Calculations on Rh9La3P2 (space group P-3m1) with DFT-r2SCAN yield an ωp of 2.67 eV, an rms band velocity at the Fermi level of 2.80 ×10⁵ m/s, a figure of merit ρ0λ of 24.0 ×10⁻¹⁶ Ω m², a minimum plasma frequency of 2.31 eV, an ωp,max of 2.83 eV and a resistivity–mean free path product along the best axis of 21.9 ×10⁻¹⁶ Ω m².
Calculations on ZnCuTa (space group I4mm) with DFT-r2SCAN yield an ωp of 6.03 eV, an rms band velocity at the Fermi level of 6.55 ×10⁵ m/s, a figure of merit ρ0λ of 9.13 ×10⁻¹⁶ Ω m², a minimum plasma frequency of 4.73 eV, an ωp,max of 6.59 eV and a resistivity–mean free path product along the best axis of 7.51 ×10⁻¹⁶ Ω m².
Calculations on Ti3PdC (space group Cmcm) with DFT-r2SCAN yield an ωp of 2.59 eV, an rms band velocity at the Fermi level of 2.56 ×10⁵ m/s, a figure of merit ρ0λ of 20.8 ×10⁻¹⁶ Ω m², a minimum plasma frequency of 1.69 eV, an ωp,max of 3.54 eV and a resistivity–mean free path product along the best axis of 12.2 ×10⁻¹⁶ Ω m².
With DFT-r2SCAN, we obtain for Au3Zr2 (space group P4/nmm) an ωp of 3.00 eV, an rms band velocity at the Fermi level of 4.00 ×10⁵ m/s, a figure of merit ρ0λ of 24.3 ×10⁻¹⁶ Ω m², a minimum plasma frequency of 1.63 eV, an ωp,max of 3.49 eV and a resistivity–mean free path product along the best axis of 17.9 ×10⁻¹⁶ Ω m².
Calculations on BiTl3Cs2 (space group C2/c) with DFT-r2SCAN yield an ωp of 2.15 eV, an rms band velocity at the Fermi level of 4.40 ×10⁵ m/s, a figure of merit ρ0λ of 53.7 ×10⁻¹⁶ Ω m², a minimum plasma frequency of 0.47 eV, an ωp,max of 3.59 eV and a resistivity–mean free path product along the best axis of 20.3 ×10⁻¹⁶ Ω m².
With DFT-r2SCAN, we obtain for Co2LaSiC (space group Cmcm) an ωp of 1.82 eV, an rms band velocity at the Fermi level of 2.28 ×10⁵ m/s, a figure of merit ρ0λ of 37.5 ×10⁻¹⁶ Ω m², a minimum plasma frequency of 1.47 eV, an ωp,max of 2.25 eV and a resistivity–mean free path product along the best axis of 27.5 ×10⁻¹⁶ Ω m².
Calculations on Sc6CS5 (space group C2/m) with DFT-r2SCAN yield an ωp of 3.87 eV, an rms band velocity at the Fermi level of 4.80 ×10⁵ m/s, a figure of merit ρ0λ of 16.4 ×10⁻¹⁶ Ω m², a minimum plasma frequency of 3.71 eV, an ωp,max of 3.97 eV and a resistivity–mean free path product along the best axis of 15.4 ×10⁻¹⁶ Ω m².
With r2SCAN+rVV10, we obtain for TiSiTe (space group P4/nmm) an ωp of 3.26 eV, an rms band velocity at the Fermi level of 5.38 ×10⁵ m/s, a figure of merit ρ0λ of 26.0 ×10⁻¹⁶ Ω m², a minimum plasma frequency of 1.22 eV, an ωp,max of 3.90 eV and a resistivity–mean free path product along the best axis of 18.6 ×10⁻¹⁶ Ω m².
With DFT-r2SCAN, we obtain for PdUSb2 (space group P4/nmm) an ωp of 2.78 eV, an rms band velocity at the Fermi level of 3.56 ×10⁵ m/s, a figure of merit ρ0λ of 24.3 ×10⁻¹⁶ Ω m², a minimum plasma frequency of 1.84 eV, an ωp,max of 3.14 eV and a resistivity–mean free path product along the best axis of 19.8 ×10⁻¹⁶ Ω m².
Calculations on Y2Ta3Ge4 (space group P21/c) with DFT-r2SCAN yield an ωp of 2.60 eV, an rms band velocity at the Fermi level of 3.40 ×10⁵ m/s, a figure of merit ρ0λ of 25.8 ×10⁻¹⁶ Ω m², a minimum plasma frequency of 2.40 eV, an ωp,max of 2.84 eV and a resistivity–mean free path product along the best axis of 21.5 ×10⁻¹⁶ Ω m².
Calculations on In6RuMg12 (space group R-3) with DFT-r2SCAN yield an ωp of 3.58 eV, an rms band velocity at the Fermi level of 5.46 ×10⁵ m/s, a figure of merit ρ0λ of 22.3 ×10⁻¹⁶ Ω m², a minimum plasma frequency of 3.54 eV, an ωp,max of 3.66 eV and a resistivity–mean free path product along the best axis of 21.6 ×10⁻¹⁶ Ω m².
Calculations on Ni4In (space group I4/m) with DFT-r2SCAN yield an ωp of 5.06 eV, an rms band velocity at the Fermi level of 3.49 ×10⁵ m/s, a figure of merit ρ0λ of 9.59 ×10⁻¹⁶ Ω m², a minimum plasma frequency of 5.05 eV, an ωp,max of 5.06 eV and a resistivity–mean free path product along the best axis of 8.76 ×10⁻¹⁶ Ω m².
Calculations on Cu3Cr8SnS16 (space group R3m) with DFT-r2SCAN yield an ωp of 0.79 eV, an rms band velocity at the Fermi level of 1.25 ×10⁵ m/s, a figure of merit ρ0λ of 110 ×10⁻¹⁶ Ω m², a minimum plasma frequency of 0.40 eV, an ωp,max of 0.92 eV and a resistivity–mean free path product along the best axis of 81.2 ×10⁻¹⁶ Ω m².
With r2SCAN+rVV10, we obtain for HfY3Sb4 (space group P2/c) an ωp of 3.60 eV, an rms band velocity at the Fermi level of 7.28 ×10⁵ m/s, a figure of merit ρ0λ of 27.9 ×10⁻¹⁶ Ω m², a minimum plasma frequency of 3.52 eV, an ωp,max of 3.70 eV and a resistivity–mean free path product along the best axis of 26.8 ×10⁻¹⁶ Ω m².
Calculations on GaPtMo3N (space group P2_13) with DFT-r2SCAN yield an ωp of 1.17 eV, an rms band velocity at the Fermi level of 1.21 ×10⁵ m/s and a figure of merit ρ0λ of 47.3 ×10⁻¹⁶ Ω m².
With DFT-r2SCAN, we obtain for PdLa2Si (space group P2_1/m) an ωp of 2.04 eV, an rms band velocity at the Fermi level of 2.77 ×10⁵ m/s, a figure of merit ρ0λ of 35.7 ×10⁻¹⁶ Ω m², a minimum plasma frequency of 1.85 eV, an ωp,max of 2.25 eV and a resistivity–mean free path product along the best axis of 29.7 ×10⁻¹⁶ Ω m².
With DFT-r2SCAN, we obtain for Zn6Ca (space group Pnma) an ωp of 3.59 eV, an rms band velocity at the Fermi level of 6.07 ×10⁵ m/s, a figure of merit ρ0λ of 25.0 ×10⁻¹⁶ Ω m², a minimum plasma frequency of 2.83 eV, an ωp,max of 3.98 eV and a resistivity–mean free path product along the best axis of 20.8 ×10⁻¹⁶ Ω m².
With DFT-r2SCAN, we obtain for GaIr2MgSr2 (space group Ibam) an ωp of 2.75 eV, an rms band velocity at the Fermi level of 5.27 ×10⁵ m/s, a figure of merit ρ0λ of 38.3 ×10⁻¹⁶ Ω m², a minimum plasma frequency of 1.52 eV, an ωp,max of 3.38 eV and a resistivity–mean free path product along the best axis of 27.1 ×10⁻¹⁶ Ω m².
With DFT-r2SCAN, we obtain for Y4SiCSb (space group Cmcm) an ωp of 2.39 eV, an rms band velocity at the Fermi level of 3.15 ×10⁵ m/s, a figure of merit ρ0λ of 29.2 ×10⁻¹⁶ Ω m², a minimum plasma frequency of 2.29 eV, an ωp,max of 2.47 eV and a resistivity–mean free path product along the best axis of 27.9 ×10⁻¹⁶ Ω m².
With DFT-r2SCAN, we obtain for SrCu2BSe4 (space group I-42m) an ωp of 2.18 eV, an rms band velocity at the Fermi level of 2.52 ×10⁵ m/s, a figure of merit ρ0λ of 29.4 ×10⁻¹⁶ Ω m², a minimum plasma frequency of 2.05 eV, an ωp,max of 2.23 eV and a resistivity–mean free path product along the best axis of 27.7 ×10⁻¹⁶ Ω m².
With DFT-r2SCAN, we obtain for Rb7N12Se (space group R-3) an ωp of 0.88 eV, an rms band velocity at the Fermi level of 1.25 ×10⁵ m/s, a figure of merit ρ0λ of 86.2 ×10⁻¹⁶ Ω m², a minimum plasma frequency of 0.81 eV, an ωp,max of 0.92 eV and a resistivity–mean free path product along the best axis of 78.6 ×10⁻¹⁶ Ω m².
Calculations on Ir2HfMg (space group Fm-3m) with DFT-r2SCAN yield an ωp of 1.55 eV, an rms band velocity at the Fermi level of 5.34 ×10⁵ m/s and a figure of merit ρ0λ of 114 ×10⁻¹⁶ Ω m².
Calculations on BaFe2AsN2 (space group P21/m) with DFT-r2SCAN yield an ωp of 1.63 eV, an rms band velocity at the Fermi level of 2.34 ×10⁵ m/s, a figure of merit ρ0λ of 46.5 ×10⁻¹⁶ Ω m², a minimum plasma frequency of 0.64 eV, an ωp,max of 2.57 eV and a resistivity–mean free path product along the best axis of 20.0 ×10⁻¹⁶ Ω m².
Calculations on GaPd2Mg3 (space group Fd-3m) with DFT-r2SCAN yield an ωp of 4.73 eV, an rms band velocity at the Fermi level of 6.95 ×10⁵ m/s and a figure of merit ρ0λ of 16.4 ×10⁻¹⁶ Ω m².